DFT results

1. Os + Au system (two neutral atoms in free space), μ < 0 if Au is δ−, lowest-energy electronic solution found: scalar-relativistic r2SCAN electric dipole moment at an internuclear distance of 0.45 Å 0.22 D, electric dipole moment at an internuclear distance of 0.5 Å -1.46 D, electric dipole moment at an internuclear distance of 0.6 Å -3.29 D, electric dipole moment at an internuclear distance of 0.7 Å -2.37 D, electric dipole moment at an internuclear distance of 0.8 Å -1.42 D, electric dipole moment at an internuclear distance of 0.9 Å -1.06 D
2. SiH3(NMe2) adsorbed on bare wurtzite ZnO(10-10), coverage 0.75 per nm², reacted: split into SiC2H8N (on O and Zn) and H (on Zn), 1 Si-H bond opened: HSE06-D3//r2SCAN+rVV10 (remark: not checked against measurements; other products may be lower) E_ads for reactive adsorption from the gas phase (negative if exothermic) -2.70 eV
3. OC(O)CC(O)CO/Cu(111): r2SCAN+rVV10//rev-vdW-DF2 (remark: the same calculation in rev-vdW-DF2 missed its lab check; some starts fell apart, so it may be short-lived) formation energy relative to H2O(g), CH4(g) and H2(g) 9.67 eV
4. NiAl in Pm-3m, Cr on Al's site at the antiphase boundary on (112), with a shift of 1/2[11-1]: PBEsol on r2SCAN geometries (remark: not checked against measurements) E_seg at the site nearest the fault plane, negative for binding -0.276 eV
5. gas-phase reaction SnH3(vinyl) → SnH2 + C2H4: ωB97M-V//PBE0-D3(BJ) (remark: not checked against measurements) enthalpy of activation at 298 K (one step) 233.7 kJ/mol, G_TS − G_reactants at 298 K and 1 bar, single step 234 kJ/mol, G_TS − G_reactants at 500 K and 1 bar, single step 234 kJ/mol, G_TS − G_reactants at 700 K and 1 bar, single step 234 kJ/mol
6. YTe2 in P4/nmm, #129, DFT-r2SCAN optimised crystal structure: r2SCAN with spin–orbit coupling (remark: without dispersion, so weakly bound layers or chains may lie too far apart) average carrier speed at the Fermi level 13.1 ×10⁵ m/s
7. W in place of one Ti atom 4.5 Å below the Ti(0001) surface: r2SCAN+rVV10 on rescaled rev-vdW-DF2 geometries (remark: the same calculation in rev-vdW-DF2 missed its lab check on pure metals; magnetic, but relaxed without spin) substitution energy of W for Ti relative to bulk W and bulk Ti 0.77 eV
8. CaF2 (111) surface, reaction Ca(CH3COO)* + F* → Ca vacancy + CaF(CH3COO)(g) at a top Ca atom (originally bonded to 7 F), 1.52 nm² slab cell: RPBE//r2SCAN+rVV10 (remark: not checked against measurements) ΔE_des of the etch product 3.99 eV
9. gaseous TaF3⁺, doublet, cation of: tantalum trifluoride: ωB97X-D3(BJ) center–ligand internuclear distance R(Ta–F) 1.810 Å, F–Ta–F angle 120 deg
10. chlorine interstitial (Cl_i) in a-In-Ga-Zn-O with In:Ga:Zn = 2:1:2, E_F at the CBM, referenced to ½Cl2: HISS (remark: a learned potential made the glass; not checked against measurements) SD of E_form over sites (charge state -1) 0.44 eV
11. oxidation of SiH3–GeH3 (SiGe model cluster) at the Si–Ge bond by CH3COOOH(aq), oxidation by a one-step mechanism, 1 mol dm⁻³ etchant, 3 explicit water molecules added: LC-ωPBE-D3(BJ)/SMD//B3LYP-D4 (remark: this method missed its lab check; the change with temperature is unreliable; ωB97M-V's barriers for Ge and SiGe are far above those from measured etch rates) log10 of the Eyring rate constant per bond (s⁻¹) at 80 °C and 1 M etchant -8.2
12. uncovered (111) face of aluminum, Cl atom (bonded to Ti, and to Al of the surface; one of 2 alike) of intact adsorbed TiCl4, surface coverage 0.91 nm⁻²: RPBE ΔSCF on r2SCAN+rVV10 geometries (remark: not checked against measurements) Cl 2p3/2 core-level shift (CLS) from Cl bound to Ti in gas-phase TiCl4 after conversion to the vacuum scale by adding the adsorbate-free surface's work function -3.12 eV